| Compound | Symmetry | Method | G_H [GPa] | Polycrystalline Young's modulus (Hill) [GPa] | Second-order elastic constant C11 [GPa] | Second-order elastic constant C12 [GPa] | Second-order elastic constant C13 [GPa] | Second-order elastic constant C33 [GPa] |
|---|---|---|---|---|---|---|---|---|
| LaIr2Zn2 | I4/mmm | MACE-MPA-0 (machine-learned potential) | 10.89 | 31.63 | 145.0 | 84.19 | 98.83 | 134.4 |